Relaxed structures from a DFT study of the etch step (*Si)(*SiF)SiF2 + H2O(g) → (*Si)SiF2(OH) + *SiHF (H2O breaking the Si-Si chain bond; once the site has reacted with 1 F2) on Si(110), with one F on each top Si atom

They can include metastable forms, forms that only their symmetry keeps from distorting, and reference structures, such as a clean host or a free molecule. Many lattices were held, and may come from another functional. Learned potentials proposed many of the starting structures, and made any amorphous part.

A slab (14 F, 14 H, 1 O and 60 Si atoms), relaxed in r2SCAN+rVV10 with the first 24 atoms held:
89
Lattice="11.531 0 0 0 10.8715 0 0 0 25" pbc="T T F"
H 0 0.874 6
H 3.844 0.874 6
H 7.687 0.874 6
H 1.922 3.203 6
H 5.766 3.203 6
H 9.609 3.203 6
H 0 6.309 6
H 3.844 6.309 6
H 7.687 6.309 6
H 1.922 8.639 6
H 5.766 8.639 6
H 9.609 8.639 6
Si 0 0 7.214
Si 3.844 0 7.214
Si 7.687 0 7.214
Si 1.922 4.077 7.214
Si 5.766 4.077 7.214
Si 9.609 4.077 7.214
Si 0 5.436 7.214
Si 3.844 5.436 7.214
Si 7.687 5.436 7.214
Si 1.922 9.513 7.214
Si 5.766 9.513 7.214
Si 9.609 9.513 7.214
Si 0.007 1.369 9.113
Si 3.845 1.356 9.14
Si 7.687 1.356 9.126
Si 1.929 2.721 9.126
Si 5.77 2.718 9.132
Si 9.606 2.713 9.124
Si 3.846 6.801 9.117
Si 7.684 6.796 9.128
Si 11.525 6.791 9.126
Si 1.916 8.146 9.115
Si 5.766 8.157 9.124
Si 9.608 8.158 9.141
Si 0.009 0.016 11.023
Si 7.69 0.005 11.049
Si 1.935 4.086 11.041
Si 9.597 4.077 11.036
Si 3.858 5.428 11.018
Si 7.687 5.436 11.046
Si 11.52 5.417 11.034
Si 1.913 9.499 11.027
Si 5.764 9.525 11.034
Si 5.763 4.066 11.06
Si 9.625 9.541 11.054
Si 3.827 10.854 11.059
Si 11.528 1.427 12.9
Si 3.889 6.765 12.935
Si 11.509 6.769 12.947
Si 7.734 6.868 12.907
Si 1.921 8.076 12.898
Si 5.78 8.169 12.945
Si 3.827 1.291 13.014
Si 7.65 1.368 12.962
Si 1.949 2.722 12.952
Si 5.715 2.706 12.974
Si 9.565 2.743 12.966
Si 9.654 8.231 13.006
Si 0.069 0.074 14.785
Si 1.856 9.427 14.783
Si 7.669 0.011 14.887
Si 1.931 4.105 14.856
Si 9.581 4.077 14.911
Si 3.872 5.432 14.87
Si 11.526 5.406 14.869
Si 5.783 9.497 14.885
Si 9.67 9.669 14.929
Si 3.78 10.705 14.927
Si 8.063 5.878 15
Si 5.381 3.65 15.148
F 4.566 2.415 15.758
F 6.846 3.469 15.765
F 6.656 5.914 15.775
F 8.874 6.939 15.872
F 0.185 1.003 16.092
F 3.834 6.458 16.119
F 1.755 8.518 16.104
F 7.605 0.91 16.216
F 9.599 3.119 16.194
F 1.947 3.234 16.214
F 0.043 6.318 16.189
F 5.861 8.552 16.185
F 3.561 0.367 16.43
F 9.86 9.073 16.405
O 4.966 4.281 17.397
H 4.774 5.207 17.596
H 4.218 3.766 17.725

A slab (14 F, 14 H, 1 O and 60 Si atoms), relaxed in r2SCAN+rVV10 with the first 24 atoms held:
89
Lattice="11.531 0 0 0 10.8715 0 0 0 25" pbc="T T F"
H 0 0.874 6
H 3.844 0.874 6
H 7.687 0.874 6
H 1.922 3.203 6
H 5.766 3.203 6
H 9.609 3.203 6
H 0 6.309 6
H 3.844 6.309 6
H 7.687 6.309 6
H 1.922 8.639 6
H 5.766 8.639 6
H 9.609 8.639 6
Si 0 0 7.214
Si 3.844 0 7.214
Si 7.687 0 7.214
Si 1.922 4.077 7.214
Si 5.766 4.077 7.214
Si 9.609 4.077 7.214
Si 0 5.436 7.214
Si 3.844 5.436 7.214
Si 7.687 5.436 7.214
Si 1.922 9.513 7.214
Si 5.766 9.513 7.214
Si 9.609 9.513 7.214
Si 0.011 1.391 9.096
Si 3.85 1.364 9.128
Si 7.676 1.368 9.122
Si 1.94 2.727 9.122
Si 9.6 2.719 9.117
Si 0.005 6.784 9.12
Si 3.85 6.777 9.148
Si 7.67 6.791 9.122
Si 1.924 8.145 9.135
Si 9.612 8.134 9.102
Si 5.755 8.15 9.12
Si 5.764 2.742 9.185
Si 0.015 0.044 10.996
Si 1.943 4.073 11.046
Si 9.58 4.086 11.024
Si 0.003 5.393 11.014
Si 1.9 9.516 11.049
Si 5.75 9.52 11.022
Si 9.644 9.558 10.952
Si 7.69 10.841 11.004
Si 3.822 10.859 11.031
Si 3.853 5.437 11.097
Si 7.673 5.448 11.051
Si 5.766 4.06 11.186
Si 9.704 8.194 12.821
Si 11.505 1.442 12.882
Si 9.537 2.713 12.921
Si 0.015 6.766 12.895
Si 7.757 6.945 12.854
Si 7.697 1.23 12.966
Si 3.811 1.279 12.987
Si 1.944 2.738 12.976
Si 3.845 6.822 12.991
Si 1.897 8.155 12.972
Si 5.761 8.2 12.952
Si 5.776 2.571 13.082
F 6.238 5.13 14.616
Si 11.46 0.093 14.759
Si 9.525 4.085 14.822
Si 11.437 5.42 14.81
Si 7.779 5.657 14.775
Si 9.686 9.45 14.767
Si 1.862 4.126 14.882
Si 1.751 9.55 14.876
Si 5.732 9.498 14.929
Si 7.763 10.714 14.905
Si 3.725 10.753 14.907
Si 3.418 5.879 15.12
Si 5.766 2.865 15.43
F 2.48 7.03 15.756
F 5.816 1.339 15.915
F 9.799 8.485 16.043
F 11.445 1.004 16.079
O 4.411 3.426 16.102
H 4.547 5.853 16.053
F 7.761 6.477 16.131
F 8.153 0.708 16.206
F 3.433 0.783 16.229
F 1.769 3.18 16.188
F 9.63 3.202 16.151
F 7.026 3.444 16.206
F 11.377 6.3 16.151
F 5.675 8.457 16.156
F 1.449 9.065 16.378
H 3.833 2.765 16.514

A slab (14 F, 14 H, 1 O and 60 Si atoms), relaxed in r2SCAN+rVV10 with the first 24 atoms held:
89
Lattice="11.531 0 0 0 10.8715 0 0 0 25" pbc="T T F"
H 0 0.874 6
H 3.844 0.874 6
H 7.687 0.874 6
H 1.922 3.203 6
H 5.766 3.203 6
H 9.609 3.203 6
H 0 6.309 6
H 3.844 6.309 6
H 7.687 6.309 6
H 1.922 8.639 6
H 5.766 8.639 6
H 9.609 8.639 6
Si 0 0 7.214
Si 3.844 0 7.214
Si 7.687 0 7.214
Si 1.922 4.077 7.214
Si 5.766 4.077 7.214
Si 9.609 4.077 7.214
Si 0 5.436 7.214
Si 3.844 5.436 7.214
Si 7.687 5.436 7.214
Si 1.922 9.513 7.214
Si 5.766 9.513 7.214
Si 9.609 9.513 7.214
Si 0.008 1.367 9.114
Si 3.843 1.355 9.14
Si 7.686 1.356 9.125
Si 1.927 2.722 9.128
Si 5.768 2.716 9.128
Si 9.607 2.711 9.123
Si 3.846 6.801 9.12
Si 7.685 6.799 9.125
Si 11.527 6.79 9.126
Si 1.916 8.147 9.116
Si 5.765 8.157 9.125
Si 9.612 8.158 9.14
Si 0.013 0.021 11.029
Si 1.935 4.085 11.046
Si 5.763 4.071 11.05
Si 9.599 4.078 11.032
Si 3.854 5.43 11.023
Si 7.689 5.436 11.039
Si 11.521 5.419 11.037
Si 1.912 9.496 11.032
Si 5.758 9.521 11.039
Si 7.688 10.868 11.041
Si 9.628 9.543 11.052
Si 3.824 10.854 11.06
Si 0.008 1.435 12.909
Si 5.732 2.68 12.939
Si 11.501 6.775 12.948
Si 7.726 6.869 12.896
Si 1.92 8.076 12.906
Si 5.765 8.159 12.949
Si 3.824 1.284 13.021
Si 7.671 1.356 12.952
Si 1.958 2.738 12.97
Si 9.572 2.746 12.962
Si 3.875 6.748 12.955
Si 9.645 8.232 13.002
Si 0.065 0.074 14.788
Si 1.855 9.43 14.792
Si 7.67 0.011 14.881
Si 1.912 4.12 14.886
Si 9.553 4.076 14.91
Si 3.861 5.445 14.923
Si 11.499 5.412 14.871
Si 5.79 9.492 14.887
Si 9.668 9.666 14.926
Si 3.787 10.699 14.941
Si 8.037 5.883 14.989
Si 5.35 3.635 15.067
F 4.477 2.456 15.706
F 6.632 5.941 15.758
F 8.867 6.942 15.847
F 6.721 3.502 15.871
F 0.167 0.994 16.103
F 3.843 6.554 16.087
F 1.735 8.525 16.114
F 7.597 0.932 16.195
F 9.562 3.114 16.19
F 1.873 3.225 16.229
F 0.014 6.326 16.191
F 5.893 8.564 16.196
F 3.588 0.368 16.443
F 9.861 9.069 16.402
O 4.48 4.321 17.482
H 3.785 3.702 17.738
H 4.286 5.156 17.921

A slab (14 F, 14 H, 1 O and 60 Si atoms), relaxed in r2SCAN+rVV10 with the first 24 atoms held:
89
Lattice="11.531 0 0 0 10.8715 0 0 0 25" pbc="T T F"
H 0 0.874 6
H 3.844 0.874 6
H 7.687 0.874 6
H 1.922 3.203 6
H 5.766 3.203 6
H 9.609 3.203 6
H 0 6.309 6
H 3.844 6.309 6
H 7.687 6.309 6
H 1.922 8.639 6
H 5.766 8.639 6
H 9.609 8.639 6
Si 0 0 7.214
Si 3.844 0 7.214
Si 7.687 0 7.214
Si 1.922 4.077 7.214
Si 5.766 4.077 7.214
Si 9.609 4.077 7.214
Si 0 5.436 7.214
Si 3.844 5.436 7.214
Si 7.687 5.436 7.214
Si 1.922 9.513 7.214
Si 5.766 9.513 7.214
Si 9.609 9.513 7.214
Si 0.007 1.366 9.115
Si 3.844 1.355 9.14
Si 7.687 1.355 9.127
Si 1.927 2.72 9.125
Si 5.769 2.715 9.128
Si 9.607 2.711 9.123
Si 3.846 6.803 9.118
Si 7.686 6.798 9.128
Si 11.526 6.791 9.126
Si 1.915 8.147 9.115
Si 5.767 8.158 9.125
Si 9.611 8.159 9.142
Si 0.013 0.018 11.032
Si 1.935 4.086 11.037
Si 5.761 4.07 11.049
Si 9.601 4.078 11.033
Si 3.855 5.43 11.018
Si 7.688 5.434 11.043
Si 11.522 5.42 11.036
Si 1.914 9.495 11.031
Si 5.761 9.522 11.038
Si 7.69 10.87 11.047
Si 9.628 9.539 11.058
Si 3.826 10.852 11.06
Si 0.011 1.431 12.911
Si 5.721 2.689 12.944
Si 3.877 6.749 12.949
Si 7.721 6.864 12.905
Si 1.92 8.077 12.906
Si 5.765 8.16 12.948
Si 3.823 1.287 13.017
Si 7.664 1.368 12.955
Si 1.959 2.737 12.957
Si 9.576 2.745 12.962
Si 11.506 6.769 12.953
Si 9.646 8.225 13.01
Si 0.064 0.071 14.793
Si 1.857 9.43 14.794
Si 7.665 0.015 14.878
Si 1.941 4.099 14.882
Si 9.592 4.076 14.907
Si 0.008 5.405 14.876
Si 3.879 5.441 14.91
Si 5.785 9.496 14.882
Si 9.662 9.67 14.928
Si 3.784 10.707 14.939
Si 8.08 5.883 14.996
Si 5.386 3.646 15.088
F 4.568 2.447 15.759
F 6.825 3.49 15.777
F 6.706 5.937 15.826
F 8.928 6.95 15.829
F 0.157 0.985 16.111
F 3.874 6.515 16.102
F 1.75 8.521 16.114
F 7.592 0.917 16.208
F 9.588 3.117 16.191
F 1.902 3.168 16.19
F 0.05 6.322 16.193
F 5.89 8.564 16.19
F 3.586 0.379 16.439
F 9.835 9.102 16.419
O 4.812 4.373 17.433
H 5.262 5.138 17.81
H 5.004 3.622 18.005

A slab (14 F, 14 H, 1 O and 60 Si atoms), relaxed in r2SCAN+rVV10 with the first 24 atoms held:
89
Lattice="11.531 0 0 0 10.8715 0 0 0 25" pbc="T T F"
H 0 0.874 6
H 3.844 0.874 6
H 7.687 0.874 6
H 1.922 3.203 6
H 5.766 3.203 6
H 9.609 3.203 6
H 0 6.309 6
H 3.844 6.309 6
H 7.687 6.309 6
H 1.922 8.639 6
H 5.766 8.639 6
H 9.609 8.639 6
Si 0 0 7.214
Si 3.844 0 7.214
Si 7.687 0 7.214
Si 1.922 4.077 7.214
Si 5.766 4.077 7.214
Si 9.609 4.077 7.214
Si 0 5.436 7.214
Si 3.844 5.436 7.214
Si 7.687 5.436 7.214
Si 1.922 9.513 7.214
Si 5.766 9.513 7.214
Si 9.609 9.513 7.214
Si 0.008 1.367 9.115
Si 3.845 1.355 9.14
Si 7.687 1.355 9.127
Si 1.928 2.72 9.124
Si 5.769 2.716 9.129
Si 9.607 2.711 9.124
Si 3.845 6.803 9.116
Si 7.685 6.798 9.128
Si 11.525 6.792 9.125
Si 1.915 8.147 9.115
Si 5.766 8.158 9.124
Si 9.609 8.159 9.142
Si 0.012 0.017 11.029
Si 7.688 0.001 11.049
Si 1.934 4.087 11.035
Si 9.6 4.078 11.035
Si 3.855 5.43 11.016
Si 7.687 5.433 11.043
Si 11.521 5.42 11.035
Si 1.914 9.496 11.031
Si 5.761 9.522 11.038
Si 5.76 4.069 11.052
Si 9.626 9.541 11.057
Si 3.826 10.853 11.061
Si 0.009 1.431 12.906
Si 3.878 6.752 12.944
Si 7.726 6.866 12.903
Si 1.92 8.078 12.907
Si 5.768 8.161 12.948
Si 3.823 1.289 13.017
Si 7.657 1.37 12.957
Si 1.956 2.736 12.952
Si 5.715 2.697 12.955
Si 9.573 2.743 12.964
Si 11.507 6.77 12.951
Si 9.648 8.228 13.008
Si 0.064 0.074 14.79
Si 1.857 9.431 14.794
Si 7.669 0.015 14.881
Si 1.933 4.097 14.876
Si 9.589 4.076 14.908
Si 0.002 5.406 14.874
Si 3.868 5.438 14.899
Si 5.788 9.496 14.883
Si 9.666 9.669 14.927
Si 3.786 10.705 14.937
Si 8.08 5.883 14.992
Si 5.379 3.65 15.108
F 4.569 2.439 15.765
F 6.836 3.475 15.761
F 6.698 5.929 15.812
F 8.914 6.951 15.835
F 0.151 0.992 16.106
F 3.865 6.498 16.105
F 1.754 8.52 16.113
F 7.598 0.911 16.215
F 9.583 3.123 16.196
F 1.898 3.168 16.185
F 0.039 6.323 16.191
F 5.887 8.561 16.19
F 3.588 0.37 16.441
F 9.846 9.093 16.414
O 4.895 4.364 17.407
H 5.314 5.178 17.709
H 5.195 3.658 17.991

A slab (14 F, 14 H, 1 O and 60 Si atoms), relaxed in r2SCAN+rVV10 with the first 24 atoms held:
89
Lattice="11.531 0 0 0 10.8715 0 0 0 25" pbc="T T F"
H 0 0.874 6
H 3.844 0.874 6
H 7.687 0.874 6
H 1.922 3.203 6
H 5.766 3.203 6
H 9.609 3.203 6
H 0 6.309 6
H 3.844 6.309 6
H 7.687 6.309 6
H 1.922 8.639 6
H 5.766 8.639 6
H 9.609 8.639 6
Si 0 0 7.214
Si 3.844 0 7.214
Si 7.687 0 7.214
Si 1.922 4.077 7.214
Si 5.766 4.077 7.214
Si 9.609 4.077 7.214
Si 0 5.436 7.214
Si 3.844 5.436 7.214
Si 7.687 5.436 7.214
Si 1.922 9.513 7.214
Si 5.766 9.513 7.214
Si 9.609 9.513 7.214
Si 0.008 1.368 9.113
Si 3.843 1.356 9.14
Si 7.686 1.356 9.125
Si 1.927 2.722 9.128
Si 5.768 2.716 9.129
Si 9.607 2.711 9.123
Si 3.845 6.801 9.119
Si 7.685 6.799 9.126
Si 11.527 6.79 9.126
Si 1.915 8.147 9.115
Si 5.765 8.157 9.125
Si 9.611 8.158 9.141
Si 0.012 0.02 11.028
Si 1.934 4.084 11.047
Si 9.598 4.078 11.033
Si 3.854 5.429 11.021
Si 7.688 5.435 11.04
Si 11.521 5.418 11.036
Si 1.913 9.497 11.03
Si 5.759 9.522 11.038
Si 7.688 10.869 11.042
Si 5.762 4.07 11.052
Si 9.627 9.543 11.053
Si 3.824 10.854 11.06
Si 0.006 1.432 12.908
Si 5.728 2.683 12.945
Si 3.878 6.753 12.948
Si 11.502 6.774 12.947
Si 7.727 6.868 12.897
Si 1.92 8.076 12.903
Si 5.768 8.161 12.948
Si 3.824 1.283 13.021
Si 7.667 1.358 12.955
Si 1.956 2.733 12.97
Si 9.571 2.745 12.963
Si 9.646 8.232 13.004
Si 0.066 0.073 14.788
Si 1.856 9.428 14.791
Si 7.67 0.011 14.883
Si 1.916 4.118 14.882
Si 9.558 4.075 14.91
Si 3.864 5.444 14.907
Si 11.503 5.411 14.87
Si 5.79 9.492 14.888
Si 9.668 9.667 14.929
Si 3.787 10.698 14.941
Si 8.042 5.881 14.991
Si 5.353 3.637 15.08
F 4.49 2.448 15.714
F 6.746 3.495 15.845
F 6.638 5.936 15.764
F 8.87 6.944 15.845
F 0.174 0.999 16.098
F 3.838 6.531 16.094
F 1.738 8.518 16.11
F 7.597 0.928 16.2
F 9.57 3.114 16.19
F 1.893 3.239 16.236
F 0.015 6.325 16.189
F 5.889 8.558 16.193
F 3.583 0.366 16.443
F 9.859 9.071 16.406
O 4.619 4.311 17.473
H 3.882 3.747 17.738
H 4.445 5.186 17.838

A slab (14 F, 14 H, 1 O and 60 Si atoms), relaxed in r2SCAN+rVV10 with the first 24 atoms held:
89
Lattice="11.531 0 0 0 10.8715 0 0 0 25" pbc="T T F"
H 0 0.874 6
H 3.844 0.874 6
H 7.687 0.874 6
H 1.922 3.203 6
H 5.766 3.203 6
H 9.609 3.203 6
H 0 6.309 6
H 3.844 6.309 6
H 7.687 6.309 6
H 1.922 8.639 6
H 5.766 8.639 6
H 9.609 8.639 6
Si 0 0 7.214
Si 3.844 0 7.214
Si 7.687 0 7.214
Si 1.922 4.077 7.214
Si 5.766 4.077 7.214
Si 9.609 4.077 7.214
Si 0 5.436 7.214
Si 3.844 5.436 7.214
Si 7.687 5.436 7.214
Si 1.922 9.513 7.214
Si 5.766 9.513 7.214
Si 9.609 9.513 7.214
Si 3.858 1.37 9.126
Si 7.677 1.361 9.134
Si 11.519 1.393 9.094
Si 1.932 2.716 9.115
Si 9.589 2.722 9.12
Si 0 6.786 9.119
Si 3.861 6.785 9.124
Si 7.679 6.78 9.136
Si 1.928 8.142 9.108
Si 9.607 8.14 9.123
Si 5.77 8.154 9.125
Si 5.768 2.743 9.192
Si 3.852 0.011 11.04
Si 11.513 0.043 10.99
Si 1.948 4.073 11.027
Si 11.529 5.382 11.003
Si 5.77 9.526 11.03
Si 9.624 9.527 11.018
Si 1.898 9.585 10.951
Si 7.698 10.861 11.044
Si 9.592 4.055 11.052
Si 3.858 5.437 11.051
Si 7.683 5.422 11.066
Si 5.773 4.052 11.205
Si 3.757 6.94 12.846
Si 1.829 8.208 12.799
Si 0.021 1.393 12.906
Si 1.955 2.71 12.935
Si 11.522 6.771 12.866
Si 7.691 6.855 12.915
Si 9.645 8.157 12.917
Si 7.717 1.246 13.027
Si 3.849 1.29 13.017
Si 9.584 2.696 12.979
Si 5.747 8.198 12.955
Si 5.802 2.617 13.164
H 4.896 4.738 14.168
Si 3.727 5.509 14.646
Si 0.063 0.032 14.794
Si 1.89 4.097 14.821
Si 0.003 5.451 14.794
Si 1.866 9.42 14.766
Si 9.642 4.088 14.876
Si 5.773 9.479 14.943
Si 9.766 9.483 14.852
Si 3.762 10.729 14.918
Si 7.797 10.694 14.948
Si 8.006 5.781 14.968
Si 5.871 2.889 15.545
F 6.561 5.492 15.608
F 5.687 1.357 15.945
F 4.015 6.245 16.043
F 8.561 6.87 15.985
F 1.823 8.387 15.997
F 0.075 0.944 16.111
F 7.338 3.17 16.083
F 11.52 6.347 16.124
F 3.363 0.688 16.238
F 1.892 3.219 16.158
F 9.867 3.214 16.197
F 5.794 8.438 16.169
F 8.07 0.639 16.306
F 10.065 8.776 16.259
O 4.76 3.624 16.452
H 4.945 4.482 16.851

A slab (14 F, 14 H, 1 O and 60 Si atoms), relaxed in r2SCAN+rVV10 with the first 24 atoms held:
89
Lattice="11.531 0 0 0 10.8715 0 0 0 25" pbc="T T F"
H 0 0.874 6
H 3.844 0.874 6
H 7.687 0.874 6
H 1.922 3.203 6
H 5.766 3.203 6
H 9.609 3.203 6
H 0 6.31 6
H 3.844 6.31 6
H 7.687 6.31 6
H 1.922 8.639 6
H 5.766 8.639 6
H 9.609 8.639 6
Si 0 0 7.214
Si 3.844 0 7.214
Si 7.687 0 7.214
Si 1.922 4.077 7.214
Si 5.766 4.077 7.214
Si 9.609 4.077 7.214
Si 0 5.436 7.214
Si 3.844 5.436 7.214
Si 7.687 5.436 7.214
Si 1.922 9.513 7.214
Si 5.766 9.513 7.214
Si 9.609 9.513 7.214
Si 3.857 1.371 9.125
Si 7.677 1.363 9.131
Si 11.522 1.394 9.094
Si 1.932 2.718 9.117
Si 9.59 2.723 9.121
Si 0.001 6.785 9.121
Si 3.86 6.783 9.125
Si 7.678 6.781 9.136
Si 1.927 8.141 9.11
Si 9.609 8.138 9.12
Si 5.768 8.153 9.125
Si 5.768 2.743 9.193
Si 3.849 0.007 11.034
Si 11.514 0.043 10.989
Si 1.949 4.076 11.029
Si -0.001 5.385 11.009
Si 5.768 9.523 11.032
Si 9.627 9.528 11.008
Si 1.896 9.577 10.96
Si 7.698 10.854 11.032
Si 9.592 4.06 11.052
Si 3.858 5.442 11.057
Si 7.683 5.427 11.07
Si 5.772 4.055 11.205
Si 1.84 8.201 12.816
Si 0.017 1.396 12.905
Si 1.952 2.713 12.938
Si 11.523 6.771 12.878
Si 3.764 6.924 12.868
Si 7.697 6.865 12.917
Si 9.649 8.161 12.906
Si 7.725 1.239 13.009
Si 3.847 1.291 13.004
Si 9.581 2.701 12.976
Si 5.746 8.199 12.961
Si 5.811 2.603 13.153
H 4.859 4.701 14.161
Si 3.732 5.502 14.688
Si 0.056 0.037 14.793
Si 1.87 4.116 14.815
Si 11.496 5.445 14.807
Si 1.861 9.429 14.779
Si 9.765 9.477 14.842
Si 9.595 4.086 14.882
Si 5.782 9.492 14.947
Si 3.763 10.736 14.904
Si 7.81 10.706 14.937
Si 7.954 5.777 14.971
Si 5.818 2.854 15.53
F 6.482 5.501 15.533
F 5.738 1.321 15.982
F 3.973 6.312 16.036
F 8.501 6.837 16.021
F 1.803 8.415 16.023
F 0.072 0.957 16.108
F 11.503 6.336 16.14
F 3.373 0.764 16.198
F 1.891 3.23 16.166
F 9.793 3.198 16.199
F 7.212 3.251 16.165
F 5.802 8.472 16.187
F 10.052 8.737 16.234
F 8.121 0.689 16.265
O 4.602 3.575 16.319
H 3.929 3.006 16.72
